Formula & Symmetry & System & Functional & Result \\
\hline
Nb1 O10 Ta3 & Pm, no. 6 & - & HSE06@PBE & calculated band gap 4.69 eV \\
Mo1 S1 Se1 & P6_3mc, no. 186 & two-dimensional crystal, 3-layer & PBE+D3(BJ) & average distance from each atom to its closest neighbor 2.446 Å; thickness excluding van der Waals radii 15.69 Å; mean interlayer distance 6.220 Å \\
Ba1 Sr1 & - & (010) thin film, ~13 Å thick ({110} of the parent cubic lattice), outermost Ba replaced by Ca & GGA-PBEsol & near-Fermi-level density of states (DOS, window half-width ≈ 0.2 eV) 1.199 states/eV per atom \\
ferroelectric lithium tantalate & - & (11-20) slab, 7.8 Å thick & WC & electron affinity χ 3.83 eV \\